Simulation summary

a single Al-for-Zr substitution 1.1 Å under the terminating Si plane of ZrSi2(021) (axes c < a < b) was studied in BEEF-vdW on rescaled rev-vdW-DF2 geometries (remark: the same calculation in rev-vdW-DF2 missed its lab check on pure metals), where its substitution energy (Al taken from solid Al, Zr returned to solid Zr) equals 2.68 eV.

Within BEEF-vdW on rescaled rev-vdW-DF2 geometries, substitutional Sn on one Si site 4.4 Å below the Si-terminated C54-TiSi2(111) surface (lattice parameters a < b < c) (remark: the same calculation in rev-vdW-DF2 missed its lab check on pure metals; the clean surface is partly reconstructed) is found to have a substitution energy (Sn taken from solid α-Sn, Si returned to solid Si) of 1.52 eV.

Within BEEF-vdW on rescaled rev-vdW-DF2 geometries, a single Br-for-Si substitution 5.4 Å under the terminating Sc plane of ScSi(010) (axes c < a < b) (remark: the same calculation in rev-vdW-DF2 missed its lab check on pure metals) is found to have a substitution energy (Br taken from gaseous HBr minus ½ H2, Si returned to solid Si) of 1.66 eV.

Within r2SCAN+rVV10 on rescaled rev-vdW-DF2 geometries, F in place of one Ru atom 2.1 Å below the Al/Ru-terminated RuAl(110) surface (F relaxes off the site) (remark: the same calculation in rev-vdW-DF2 missed its lab check on pure metals; the slab may have a lower magnetic state) is found to have a substitution energy (F taken from gaseous HF minus ½ H2, Ru returned to solid Ru) of 2.03 eV and a segregation energy (from the like site 4.2 Å deep, negative if this site is favored) of -0.54 eV.